Simulation summary

gas-phase dissociative electron attachment e⁻ + AcOMe → CH3C(O)OCH2⁻ + H, parent molecule: methyl acetate by CCSD(T)//ωB97X-D3(BJ) (remark: not checked against measurements) → thermochemical threshold energy at 0 K 3.65 eV
gas-phase dissociative ionization e⁻ + Sb(NMe2)2 → Sb(NMe2)⁺ + NMe2 + 2 e⁻ by PBE0-D3(BJ)//ωB97X-D3(BJ) (remark: not checked against measurements) → thermochemical threshold energy at 0 K 8.84 eV
dissociative electron attachment to gas-phase CF3Br yielding CF2Br⁻ + F by PBE0-D3(BJ)//ωB97X-D3(BJ) (remark: not checked against measurements) → thermochemical threshold energy at 0 K 3.00 eV
the gas-phase dissociative electron attachment e⁻ + SnCl3(dmae) → SnCl2(dmae)⁻ + Cl, dmae: 2-dimethylaminoethoxo by r2SCAN-D4//ωB97X-D3(BJ) (remark: not checked against measurements) → thermochemical threshold energy at 0 K 0.62 eV
gas-phase dissociative electron attachment e⁻ + Mg(OH)(OiPr) → Mg(OiPr) + OH⁻ by r2SCAN-D4//ωB97X-D3(BJ) (remark: not checked against measurements) → thermochemical threshold energy at 0 K 2.81 eV
the gas-phase ion-pair formation e⁻ + n-C4H10 → CH3CHCH2CH3⁺ + H⁻ + e⁻, parent molecule: butane by B2GP-PLYP-D3(BJ)//ωB97X-D3(BJ) (remark: not checked against measurements) → thermochemical threshold energy at 0 K 10.74 eV
reaction Fe(CO)4(NH3)(g) + e⁻ → Fe(CO)3(NH3)⁻(g) + CO⁺(g) + e⁻ by B2GP-PLYP-D3(BJ)//ωB97X-D3(BJ) (remark: not checked against measurements; the double hybrid and the other functionals disagree) → thermochemical threshold energy at 0 K 16.77 eV
gas-phase dissociative ionization e⁻ + SiMe3(nBu) → SiMe2(nBu) + CH3⁺ + 2 e⁻ by B2GP-PLYP-D3(BJ)//ωB97X-D3(BJ) (remark: not checked against measurements) → thermochemical threshold energy at 0 K 13.64 eV
the gas-phase ion-pair formation e⁻ + CuCl(NCMe) → Cu(NCMe)⁺ + Cl⁻ + e⁻, NCMe: acetonitrile by CCSD(T)//ωB97X-D3(BJ) (remark: not checked against measurements) → thermochemical threshold energy at 0 K 7.12 eV
gas-phase ion-pair formation e⁻ + CoCp(CO) → Co(CO)⁺ + Cp⁻ + e⁻ by r2SCAN-D4//ωB97X-D3(BJ) (remark: not checked against measurements) → thermochemical threshold energy at 0 K 9.46 eV
gas-phase ion-pair formation e⁻ + AlF3(SMe2) → AlF3⁻ + Me2S⁺ + e⁻ by B2GP-PLYP-D3(BJ)//ωB97X-D3(BJ) (remark: not checked against measurements) → thermochemical threshold energy at 0 K 8.90 eV
the gas-phase dissociative electron attachment e⁻ + IrF3(OH) → IrF2(OH) + F⁻ by r2SCAN-D4//ωB97X-D3(BJ) (remark: not checked against measurements) → thermochemical threshold energy at 0 K 0.85 eV
the gas-phase dissociative electron attachment e⁻ + OCH2CF3 → CF3⁻ + HCHO, parent molecule: 2,2,2-trifluoroethoxyl radical by PBE0-D3(BJ)//ωB97X-D3(BJ) (remark: not checked against measurements) → thermochemical threshold energy at 0 K -0.57 eV
EI fragmentation Sn(NH2)4 + e⁻ → [NH2]⁺ + Sn(NH2)3 + 2e⁻ (gas phase) by ωB97M-V//ωB97X-D3(BJ) (remark: not checked against measurements) → thermochemical threshold energy at 0 K 14.25 eV
gas-phase dissociative electron attachment e⁻ + InH(OEt) → InH + OEt⁻ by ωB97M-V//ωB97X-D3(BJ) (remark: not checked against measurements) → thermochemical threshold energy at 0 K 0.21 eV
gas-phase dissociative electron attachment e⁻ + RuMeF3 → RuMeF2 + F⁻ by r2SCAN-D4//ωB97X-D3(BJ) (remark: not checked against measurements; a ground state's spin is unsure) → thermochemical threshold energy at 0 K 0.27 eV